Calculated properties

compound; system; functional; remark; activation energy E_a referenced to the adsorbed state [eV]; E_TS relative to the separated reactants [eV]; ΔE_r for forming the adsorbed products from the non-interacting reactants [eV]; reaction energy to the fully separated products, referenced to the separated reactants [eV]; energy cost of desorbing the volatile by-product [eV]
a-SiO2 with a surface OH coverage of 4.1 per nm²; "reaction C11H19O2* + H2O → Hthd + OH* at a full inhibitor layer of 2,2,6,6-tetramethyl-3,5-heptanedione (enol) (bound by Hthd + OH* → C11H19O2* + H2O; 1.4 per nm²), 1.45 nm² cell"; rev-vdW-DF2//r2SCAN+rVV10; "r2SCAN+rVV10 missed its lab check on layers' densities and losses; one patch of a glass that a learned potential made; the reference surface relaxed to a lower form; the slab has a lower form"; 1.16; 0.76; -0.24; 0.30; 0.54